Computed values

ZrTiO4 (zirconium titanate) (P2/c), (0 0 1) slab, 10.2 Å thick layer by DFT-PBE → ionization potential 6.18 eV
KSnAs(10-10) (P6_3mc), 7.1 Å thick layer by DFT-r2SCAN → ionization potential 3.21 eV
ZnSiO3 (zinc metasilicate) (C2/m), (1 0 0) slab, 10.0 Å thick layer by DFT-PBE → ionization potential 6.48 eV
YTaO4 (P21), (100) surface, 15.3 Å film by DFT-PBEsol → ionization potential 6.83 eV
ilmenite magnesium metatitanate(11-20), 5.1 Å thick layer by DFT-PBEsol → ionization potential 6.66 eV
Mg2CdZnO4(1 1 0) (P4mm), 6.6 Å thick layer by HSE06@PBE → ionization potential 6.12 eV
Cd2SSe(1 0 0) (Pmn2_1), 8.4 Å thick layer by rVV10 → ionization potential 5.93 eV
Ga3Te2S, two-dimensional structure by DFT-r2SCAN → ionization potential 5.51 eV